Simulation summary

[optB86b-vdW on r2SCAN geometries] molybdenum monocarbide (P-6m2, #187), In on the C site, rich limits set by the pure elements or spontaneous vacancies, ignoring other compounds (remark: not checked against measurements): solution energy of In under Mo-rich conditions, relative to bulk In = 8.68 eV, solution energy of In under C-rich conditions, relative to bulk In = 9.13 eV
[r2SCAN meta-GGA] Rh atom inserted into amorphous SrTiO3, charge 0, mean over cells (remark: a learned potential made the glass): atoms-in-molecules charge of Rh at the migration TS = 0.08 e, transition-state total magnetic moment for migration = 1 Bohr magnetons, nearest-neighbour distance of Rh at the migration saddle point = 2.02 angstrom, E_strain(TS) of the amorphous host, migration = 0.93 eV
[one-shot HSE06 on r2SCAN+rVV10 orbitals and geometries] free-standing Hf0.5Zr0.5O2 slab (parent phase: polar orthorhombic Pca21, orientation: (100), cation layers: 6), polar axis c, Hf and Zr in alternate planes, in-plane lattice relaxed, with areas as cut, bare, faces named by its polarization as cut (remark: not checked against measurements; the film left that phase as it relaxed, and what it became depends on the search; the k-mesh can miss a band edge): electron affinity (EA) on the face with positive polarisation charge = 3.02 eV, Eea (negatively polarised face) = 3.02 eV
[HSE06 hybrid DFT] sapphire (alumina), Co interstitial, charge 0, spin 1/2, about C1 symmetry, nucleus: Co with 4 O at 1.91 to 2.24 Å and 1 Al at 2.07 Å, part of the defect and with the most spin (remark: this charge is never the stable one): local spin population from Voronoi analysis = 1.116 electrons, Ns↑ − Ns↓ in the atom's PAW sphere = -0.018 electrons, p-orbital spin population in the atom's PAW sphere = -0.009 electrons, integrated d spin density inside the atomic PAW sphere = 1.129 electrons
[DD-PBE0 on HSE06 geometries] wurtzite aluminum nitride, vanadium on the Al site, charge +1, spin 1/2, about Cs symmetry, nucleus: Al with 4 N at 1.88 to 1.93 Å, 3.13 Å from the atom with the most spin, mean of 2 alike (remark: sensitive to the k-mesh): quadrupole coupling constant CQ(²⁷Al) = 3.43 MHz, local spin population from Voronoi analysis = 0.004 electrons
[r2SCAN meta-GGA] rhombohedral lanthanum aluminate (R-3c, #167), Fe on the Al site, net spin 5 μB at charge 0 and 4 μB at charge -1 (remark: such energies were too low in their lab check): vertical emission energy for radiative capture of an electron by the defect in charge state 0 = 0.36 eV, vertical absorption energy for exciting an electron from the defect at charge -1 to the conduction band = 2.13 eV, vertical PL energy, valence band hole captured by the defect at q = -1 = 2.26 eV, vertical optical ionization energy, hole to the valence band, initial charge state 0 = 4.03 eV
[r2SCAN+rVV10//rev-vdW-DF2] Ru(EtCp)2 adsorbed on Al/Ru-terminated RuAl(110) (remark: the same calculation in rev-vdW-DF2 missed its lab check on binding energies; the slab's lower magnetic state isn't used): adsorption Gibbs free energy ΔG_ads(T, p) at T = 200 °C and p = 10 Pa, harmonic approximation = -0.17 eV, adsorption Gibbs free energy ΔG_ads(T, p) at T = 300 °C and p = 10 Pa, harmonic approximation = 0.12 eV, adsorption Gibbs free energy ΔG_ads(T, p) at T = 400 °C and p = 10 Pa, harmonic approximation = 0.40 eV
[r2SCAN on HSE06 geometries] beta-gallium oxide (C2/m, #12), complex of Be on the Ga site and S on the O site, charge 0, spin 1/2, on the Ga site with 4 O at a mean 1.84 Å and the O site with 3 Ga at a mean 1.91 Å, about Cs symmetry, nucleus: Ga with 4 O at 1.83 to 1.87 Å, 3.25 Å from the atom with the most spin, mean of 2 alike (remark: this charge is never the stable one; the isotropic part lacks core polarization; in a test radical the isotropic part was over 25% off the all-electron value): Fermi contact term for ⁶⁹Ga = -13.0 MHz, dipolar hyperfine coupling T(⁶⁹Ga) (A∥ = A_iso + 2T) = 0.28 MHz
[r2SCAN meta-GGA] amorphous In-Ga-Zn-O (In:Ga:Zn = 2:1:3), O atom (bonded to 2 In and 2 Zn; 3.96 Å from the defect) at interstitial H (charge +1; as a hydroxyl; nearest metals Zn at 2.2 Å, Zn at 2.4 Å, Zn at 2.4 Å, Zn at 2.5 Å and Zn at 3.2 Å) (remark: not checked against measurements; a learned potential made the glass; includes a lasting rearrangement of the glass; without the cell's charged background, about 0.2 eV higher per unit of positive charge; with the core hole its sign may differ): initial-state O 1s core-level binding energy shift relative to the O average in the defect-free film = 0.19 eV, change in the atom's initial-state O 1s binding energy on introducing the defect = 0.03 eV
[r2SCAN meta-GGA] InGaZnO4 quenched into the amorphous state at 3 K ps⁻¹, O atom (bonded to 1 In, 2 Ga and 1 Zn; 3.28 Å from the defect) at an O vacancy with one H 2.2 Å away (charge -1; as H on metal; the missing O was bonded to 2 Ga and 1 Zn; the metals nearest to the vacant site are Ga at 1.6 Å, Ga at 1.6 Å, Zn at 2.1 Å, Ga at 3.2 Å and Zn at 3.4 Å) (remark: not checked against measurements; a learned potential made the glass; metals trap two of the electrons, and in HSE06 such forms are almost never as stable as charge +1; without the cell's charged background, about 0.2 eV higher per unit of positive charge; with the core hole its sign may differ): initial-state O 1s core-level binding energy shift relative to the O average in the defect-free film = -0.39 eV, change in the atom's initial-state O 1s binding energy on introducing the defect = -0.38 eV
[CCSD(T)//ωB97X-D3(BJ)] gaseous NbCl5(OH2), name: aquapentachloroniobium (remark: not checked against measurements): vertical ionisation energy (VIE) = 10.63 eV, IE_ad = 9.79 eV, EA (vertical) = 2.67 eV, electron affinity (adiabatic) = 3.08 eV, vertical photodetachment energy of the anion = 3.36 eV
[HSE06 hybrid DFT] W_Zn-H complex near the a-Al2O3/a-InGaZn4O7 interface, 2.7 Å into the amorphous InGaZn4O7 from interface 1 (remark: one site in one model; includes a wider rearrangement of the stack; an unsure charge correction; not checked against measurements): H dissociation energy to interstitial H 6.9 Å into a-InGaZn4O7, EF at the VBM of a-InGaZn4O7 = -0.32 eV, Eb(H) referenced to H interstitial 6.9 Å inside a-InGaZn4O7, bound > 0, EF = midgap of a-InGaZn4O7 = -0.32 eV, binding energy relative to interstitial H 6.9 Å into amorphous InGaZn4O7, bound positive, Fermi level at the amorphous InGaZn4O7 conduction band edge = -0.32 eV